Simulation summary

GGA-PBEsol gives cobalt (Co) in No. 194 (in tension along [10-10], other stresses relaxed) (remark: this method missed its lab check; in PBEsol an instability sets in before the peak) an ideal tensile strength σ_ideal at the first Cauchy stress maximum of 31.5 GPa and an ideal strength to Young's modulus ratio of 0.099.

r²SCAN gives an O atom (neighbours Ga at 1.85 Å (which has 5 O), In at 2.09 Å (5 O), In at 2.12 Å (4 O); 2.53 Å from the defect) at an O vacancy holding one H (charge +1; as H on metal; the missing O was bonded to 2 In, 1 Ga and 1 Zn; nearest metals In at 2.0 Å, In at 2.1 Å, Ga at 2.7 Å, Zn at 2.9 Å and Zn at 3.0 Å) in amorphous In-Ga-Zn-O (In:Ga:Zn = 3:2:1) (remark: not checked against measurements; a learned potential made the glass; without the cell's charged background, about 0.2 eV higher per unit of positive charge; with the core hole its sign may differ) an initial-state contribution to the O 1s binding energy shift from the average over O atoms in the defect-free film of -0.19 eV and an initial-state chemical shift of the O 1s XPS binding energy from the same atom's defect-free value of -0.49 eV.

r²SCAN gives an O atom (bonded to 2 Ga and 1 Zn at 1.81 to 1.89 Å) in gallium zinc oxide (amorphous, 1 Ga per 1 Zn) (defect-free, quenched sample 3) (remark: such values missed their lab check; a learned potential made the glass) a ¹⁷O C_Q of 5.18 MHz and a η (EFG) of 0.39.

r2SCAN+rVV10//rev-vdW-DF2 gives the transfer of one chlorine atom from NiCl2* to the surface, leaving NiCl*, on NiAl(110) (Al/Ni-terminated, 3.2 preadsorbed CH3CH(CH2)CH3/nm²) (0.94 nm² cell) (remark: the same calculation in rev-vdW-DF2 missed its lab check on clean surfaces' barriers) an Ea,rev (from separately adsorbed products) of 0.60 eV and a transition-state destabilisation relative to the clean surface, both energies referenced to the gas (positive = less stable) of 0.06 eV.

ωB97X-D3(BJ) gives the product complex of the gas-phase ligand exchange Hf(N(CH3)2)3Cp + AlCl3 → Hf(N(CH3)2)2CpCl + Al(N(CH3)2)Cl2 (singlet) a r_Al–N (bond formed during the reaction) of 1.89 Å and an Al–N Mayer BO (bond made in the reaction) of 0.74.

r2SCAN+rVV10 gives the ligand transfer F* + Zn(CH3)2 → CH3* + ZnF(CH3), which hands CH3 to a top Si atom (originally bonded to 3 O and 1 F) on amorphous SiO2 with 4.1×10¹⁴ F atoms/cm² (1.45 nm² cell) (remark: one patch of a glass that a learned potential made; the surface is metastable, as it has a lower form) a zero-point energy contribution to the activation energy from the adsorbed state of 0.00 eV, a zero-point vibrational energy correction to the TS energy, with separated reactants as the zero of energy of 0.03 eV, a zero-point energy change upon adsorption prior to reaction of 0.03 eV and a ZPVE correction to ΔE_rxn (separated products relative to separated reactants) of 0.03 eV.

r2SCAN+rVV10 gives a short-circuited MIM structure (insulator: wurtzite Al0.86B0.14N(0001), electrodes: WSi2(110)) (8 cation planes thick, ordered alloy with zigzag chains of the rarer cation, tetragonal WSi2 strained to fit the film, single domain, at the interface that the polarization points away from) (remark: not checked against measurements; an interface reacted) a N_contacts/A for Al(film)–W(electrode) of 7.2 per nm², a shortest contact distance between film Al and electrode W atoms of 2.80 Å and a mean contact distance between the film's aluminum and the electrode's tungsten atoms of 3.13 Å.

r²SCAN gives an O atom (bonded to 3 In; 3.50 Å from the defect) at an O vacancy with one H 4.4 Å away (charge -1; as H on metal; the missing O was bonded to 2 In and 2 Zn; the metals nearest to the vacant site are In at 1.8 Å, In at 2.0 Å, Zn at 2.2 Å, Zn at 3.2 Å and In at 3.5 Å) in indium zinc oxide (amorphous, 2 In per 1 Zn) (remark: such values missed their lab check; a learned potential made the glass; the structure isn't a minimum in HSE06; it may ionize in a larger cell; metals trap two of the electrons, and in HSE06 such forms are almost never as stable as charge +1) a ¹⁷O C_Q of 4.92 MHz and a η (EFG) of 0.21.

HSE06-D3(BJ)//r2SCAN+rVV10 predicts that the ligand transfer F* + HCOOH → HCOO* + HF, which hands HCOO to a top In atom (originally bonded to 6 F) on InF3(01-12) facet (1.17 nm² cell) (remark: r2SCAN+rVV10 missed its lab check on barriers; a lower path may exist; the barrier may be largely the molecule's release from another site) has an E(TS) − E(adsorbed state) of 1.16 eV, an ETS − E_separated reactants of 0.03 eV and a backward barrier from the adsorbed product state of 0.30 eV.

G0W0@ωB97X-D3(BJ)//ωB97X-D3(BJ) gives gaseous GeHMe2Cl (name: chlorodimethylgermane) (remark: not checked against measurements) an ionization energy of occupied level 8, counted from the highest, degenerate levels grouped of 22.7 eV, an ionization energy of occupied level 9, counted from the highest, degenerate levels grouped of 23.1 eV and an ionization energy of occupied level 10, counted from the highest, degenerate levels grouped of 24.5 eV.

r2SCAN molecular dynamics gives one impact of a neutral 75 eV Ar atom on bare W(110) (incident along the normal, aimed at a point 0.1 Å from the highest W atom, on a line that passes 0.10 Å from W at the top and 1.48 Å from W 2.1 Å below the top, slab at 0 K, depths below the host's highest atom, negative above it) (remark: one trajectory, not a mean) an instantaneous separation r between the projectile and its nearest neighbour at 0.7 fs of 4.27 Å, an instantaneous separation r between the projectile and its nearest neighbour at 4.1 fs of 3.62 Å, an instantaneous separation r between the projectile and its nearest neighbour at 7.5 fs of 2.97 Å, an instantaneous separation r between the projectile and its nearest neighbour at 10.9 fs of 2.32 Å, an instantaneous separation r between the projectile and its nearest neighbour at 14.4 fs of 1.68 Å and an instantaneous separation r between the projectile and its nearest neighbour at 18.5 fs of 1.23 Å.

LAK on r2SCAN geometries gives an O atom (bonded to 4 In; 3.23 Å from the defect) at interstitial H (charge +1; as a hydroxyl; nearest metals In at 2.6 Å, In at 2.8 Å, In at 2.9 Å, In at 2.9 Å and In at 3.1 Å) in indium zinc oxide (amorphous, 5 In per 1 Zn) (remark: such values missed their lab check; a learned potential made the glass) a ¹⁷O C_Q of 1.84 MHz.

LC-ωPBE-D3(BJ)/SMD//B3LYP-D4 with no outer waters predicts that the aqueous conversion of [Bi(C6H5O2)(H2O)6]²⁺ (distorted pentagonal bipyramidal, singlet, ligand bound by 1 phenolic O, protonated at phenolic O) to [Bi(C6H5O2)(H2O)4]²⁺ (pentagonal pyramidal, singlet, ligand bound by 1 phenolic O and 1 phenolic OH, protonated at coordinated phenolic O) (balanced by liquid water; ligand, in any protonation state: catecholate) (remark: not checked against measurements) has a standard free energy change ΔG° at 25 °C of -20.1 kJ mol⁻¹.

optB88-vdW//rev-vdW-DF2 predicts that CO2_ads → CO_ads + O_ads on aluminum-terminated Ni2Al3(10-11) (remark: not checked against measurements) has a reaction energy at infinite separation of the adsorbed species of -1.02 eV.

HSE predicts that the Mg-C pair (Mg_{Hf}–C_{O}) in monoclinic hafnium dioxide (charge -1, spin 1/2, on the O site with 3 Hf at a mean 2.08 Å, about C1 symmetry, nucleus: Hf with 7 O at 2.03 to 2.23 Å, 3.08 Å from the atom with the most spin) (remark: this charge is never the stable one; the isotropic part lacks core polarization) has a ¹⁷⁷Hf Fermi contact hyperfine interaction of 33.0 MHz and a dipolar ¹⁷⁷Hf hyperfine coupling constant T (A∥ = a_iso + 2T) of 1.87 MHz.

TASK gives an O vacancy near the interface of monoclinic ZrO2(001) on amorphous SiO2 (0.6 Å into the amorphous SiO2 from interface 2, at a site bonded to 1 Si + 1 Zr) (remark: one site in one model; the same calculation in HSE06 missed its lab check) a (0/-1) charge transition level above the VBM of monoclinic ZrO2 of 4.42 eV.

r2SCAN+rVV10 gives a substrate-free Hf0.5Zr0.5O2 film 6 cation layers thick, cut parallel to the (101) plane of the tetragonal P42/nmc crystal (indexed on a 3.6 × 3.6 × 5.2 Å cell, Hf and Zr in alternate planes, with 2 H2O taken up on each face, doped with 1 Sr for Hf and 1 O vacancy per 45 Å² cell, dopants in the second cation layer at the face with the higher vacuum level before doping) (remark: not checked against measurements; includes a lasting rearrangement of the host; sensitive to the arrangement of H) a mean doping-induced bond-vector change in cation layer 1 from the face with the higher pre-doping vacuum level of 0.66 Å, a mean doping-induced bond-vector change in cation layer 2 from the face with the higher pre-doping vacuum level of 0.53 Å, a mean doping-induced bond-vector change in cation layer 3 from the face with the higher pre-doping vacuum level of 0.22 Å, a mean doping-induced bond-vector change in cation layer 4 from the face with the higher pre-doping vacuum level of 0.08 Å, a mean doping-induced bond-vector change in cation layer 5 from the face with the higher pre-doping vacuum level of 0.04 Å and a mean doping-induced bond-vector change in cation layer 6 from the face with the higher pre-doping vacuum level of 0.02 Å.

HSE06 on r2SCAN geometries gives an Co atom dissolved interstitially in amorphous LaAlO3 (charge +3, Fermi level at mid-gap, mean over cells' lowest sites) (remark: not checked against measurements; a learned potential made the glass) a solution energy (atomic Co reference) of -2.32 eV.

PW6B95-D3(BJ)//ωB97X-D3(BJ) gives the product complex of the gas-phase ligand exchange MoCp2Cl2 + BH3 → MoHCp2Cl + BH2Cl (singlet) (remark: not checked against measurements) a ΔH_298 with respect to the isolated reactants of -114.0 kJ mol⁻¹.

r2SCAN+rVV10 predicts that the reaction Pb* + 2 F* + 2 HNMe2(g) → Pb vacancy + Pb(NMe2)2(g) + 2 HF(g) at a top Pb atom (originally bonded to 7 F) on PbF2(111) in the β phase (1.35 nm² cell) (remark: this method missed its lab check on which materials etch; may include a rearrangement of the surface; the vacancy's form may be peculiar to r2SCAN+rVV10) has a ΔE_rxn per atom removed (overall reaction) of 4.58 eV.

r2SCAN+rVV10 gives a surface O atom (bonded to Ti, and to Ga of the adsorbate; accepting an H bond from O; 0.1 Å below the adsorbate-free surface's top heavy atom) beside the adsorbed product of the step O-H* + GaMe3 → O-GaMe2* + CH4 on hydroxyl-covered anatase TiO2(001) with a terminal OH density of 4.7 × 10¹⁴ cm⁻² (coverage 0.78 per nm²) (remark: the real surface's full reconstruction is left out; the product may have lower forms) a d(O–Ti) of 1.75 Å, an O–Ga bond length to the adsorbate of 1.97 Å and a hydrogen-bond distance to the H of the donor O–H group of 1.57 Å.

r2SCAN on HSE06 geometries predicts that a substitutional Tc impurity at the Ti site in tetragonal strontium titanium oxide in No. 140 (charge +2, spin 1/2, about C1 symmetry, nucleus: O with 1 Tc at 1.82 Å, 1 Ti at 2.21 Å and 2 Sr at 2.73 Å, 1.82 Å from the atom with the most spin) (remark: some of the distortion may be the host's own; in a test radical the isotropic part was over 25% off the all-electron value) has an isotropic hyperfine parameter a for ¹⁷O of 3.26 MHz and a ¹⁷O dipolar hyperfine coupling T (A∥ = a_iso + 2T) of -2.15 MHz.

r2SCAN+rVV10 predicts that a substrate-free Hf0.5Zr0.5O2 film 6 cation layers thick, cut parallel to the (101) plane of the tetragonal P42/nmc crystal (indexed on a 3.6 × 3.6 × 5.2 Å cell, Hf and Zr in alternate planes, bare, doped with 2 Nd for Hf and 1 O vacancy per 45 Å² cell, dopants in the middle layers) (remark: not checked against measurements; includes the doped film's leaving its phase; the k-mesh can miss a band edge; 4f levels left out) has an ionization energy of the surface with the higher vacuum level of 6.95 eV, an ionization energy (IE) on the side with the lower vacuum energy of 6.51 eV, a χ (face with higher E_vac) of 2.85 eV, an EA (lower-vacuum-level face) of 2.41 eV and a computed band gap Eg (counting any surface states) of 4.10 eV.

ωB97M-V//ωB97X-D3(BJ) predicts that the gas-phase reaction Hf(MeCp)2(CH3)2 + SiH(NH2)3 → HfH(MeCp)2(CH3) + Si(CH3)(NH2)3 (second reactant: a molecular model of a hydride on nitride; surface modeled: silicon nitride) (remark: not checked against measurements) has an enthalpy barrier at 298 K with respect to the free reactants on the singlet potential energy surface of 74.3 kJ mol⁻¹.